- wurtzite aluminium nitride (space group P63mc), tungsten replacing aluminum (WAl), charge +2, 1 unpaired electron: PBEsol (remark: from a small supercell, whose images affect the defect strongly) distance from W to N (the 2 nearest N) 1.91 Å, distance from W to N (the 3rd nearest N) 1.95 Å, distance from W to N (the 4th nearest N) 1.97 Å
- a Ga vacancy near the interface of pseudomorphic Al0.5Ga0.5N on GaN(0001), 1.0 Å into the GaN from interface 1, the Ga face, (0001), of GaN against Al0.5Ga0.5N, at a site bonded to 4 N: HSE06 (remark: one site in one model; a metastable level; the defect moves or rebonds away from this site; a broken-symmetry spin state; this method missed its lab check) transition level above valence band of GaN (+2/+1) 0.85 eV, transition level below conduction band of GaN (+2/+1) 2.36 eV, transition level above valence band of Al0.5Ga0.5N (+2/+1) 1.22 eV, transition level below conduction band of Al0.5Ga0.5N (+2/+1) 2.92 eV
- amorphous In-Ga-Zn oxide (In:Ga:Zn = 4:1:1), O atom (bonded to 3 In and 1 Zn; 3.84 Å from the defect) at interstitial H (charge -1; as a hydroxyl; nearest metals In at 2.6 Å, In at 2.7 Å, In at 2.7 Å, In at 2.7 Å and In at 2.7 Å): r²SCAN (remark: such values missed their lab check; a learned potential made the glass; the structure isn't a minimum in HSE06; it may ionize in a larger cell; metals trap two of the electrons, and in HSE06 such forms are almost never as stable as charge +1) quadrupole coupling C_Q of ¹⁷O -0.72 MHz, field-gradient asymmetry η 0.73
- hydroxylated monoclinic ZrO2(-111), with 4.5 bridging OH per nm², S atom (bonded to H and C, and to Zr of the surface; donating an H bond to O) of intact adsorbed MeSH, coverage 0.75 per nm²: r2SCAN on r2SCAN+rVV10 geometries (remark: at best metastable, as a reacted form is lower) Bader charge of S (ground state) -0.07 e, Bader charge of S (with the core hole, counting its charge) -0.08 e, adsorbate's gain of Bader electrons with the core hole (which overstates the charge transfer) 0.18
- H interstitial near the 4H-SiC(11-20)/nitrided SiO2 interface, 3.7 Å into the 4H-SiC from interface 1, bonded to 1 C + 1 Si at charge +1, bonded to 3 Si at charge -1: HISS (remark: one site in one model; the same calculation in HSE06 missed its lab check) transition level above valence band of 4H-SiC (+1/-1) 2.22 eV
- a-InGaZnO (In:Ga:Zn = 3:1:1), O atom (bonded to 3 In and 1 Zn; 2.40 Å from the defect) at an O vacancy (charge +2; the missing O was bonded to 4 In; nearest metals In at 2.2 Å, In at 2.6 Å, In at 2.7 Å, In at 3.1 Å and In at 3.6 Å): r²SCAN (remark: such values missed their lab check; a learned potential made the glass) quadrupole coupling C_Q of ¹⁷O 3.36 MHz, field-gradient asymmetry η 0.32
- Zn hopping along the Cu/TiN coincidence interface (Cu(111) ∥ TiN(111), N-terminated), matched at 4:3 surface cells, rotated by 30°, TiN strained by -2.4% and -2.4%: RPBE (remark: the same calculation in r2SCAN missed its lab check; an idealized interface) segregation energy from its most stable site in bulk Cu (negative if bound) -0.02 eV
- Al(CH3)3 adsorbed on Al-terminated RuAl(100) precovered with 2.5 (EtCp) per nm², 1.61 nm² cell: r2SCAN+rVV10//rev-vdW-DF2 (remark: the same calculation in rev-vdW-DF2 missed its lab check on clean surfaces) adsorption energy (negative if bound) -0.79 eV
- the gas-phase oxidative addition Pt(CH2CHCH2)2 + N2H4 → Pt(CH2CHCH2)2(NH2)2: r2SCAN-D4//ωB97X-D3(BJ) (remark: the same calculation in ωB97M-V missed its lab check on activation energies; spin-contaminated) activation enthalpy at 298 K (from separated reactants, singlet path) 173.3 kJ/mol
- o-hafnium(IV) oxide (space group Pca21), tungsten replacing hafnium (WHf), charge -2, spin 1, about C1 symmetry, nucleus: Hf with 7 O at 2.06 to 2.21 Å, 3.45 Å from the atom with the most spin: HSE06 (remark: hardly checked against measurements for such a metal; this charge is never the stable one; the electron may be partly the host's own; the isotropic part lacks core polarization) principal ¹⁷⁷Hf hyperfine value (smallest in size) 5.54 MHz, principal ¹⁷⁷Hf hyperfine value (middle in size) 5.97 MHz, principal ¹⁷⁷Hf hyperfine value (largest in size) 6.42 MHz
- hexagonal gallium mononitride, manganese replacing gallium next to scandium replacing gallium (MnGa–ScGa), charge +2, spin 1, about Cs symmetry, nucleus: Ga with 4 N at 1.92 to 2.04 Å, 3.18 Å from the atom with the most spin, mean of 2 alike: PBEsol on HSE06 geometries quadrupole coupling eQVzz/h of ⁶⁹Ga 29.7 MHz, net spin on the atom (in its Voronoi cell) 0.010 electrons
- MgZnO2 (Pmc21) with 12.5% of the Mg sites occupied by W (2.6×10²¹ cm⁻³), ordered alloy, periodic array of neutral dopants, at the undoped r2SCAN lattice, no spin-orbit coupling: LAK on r2SCAN geometries (remark: not checked against measurements; the host is distorted throughout the cell) mean energy of the majority-spin W d level in the conduction band (above the valence band edge) 5.03 eV, bottom of the majority-spin W d level in the conduction band (above the valence band edge) 4.54 eV, top of the majority-spin W d level in the conduction band (above the valence band edge) 6.34 eV, filling of the majority-spin W d level in the conduction band 0.0 %, share on W of the majority-spin W d level in the conduction band 53 %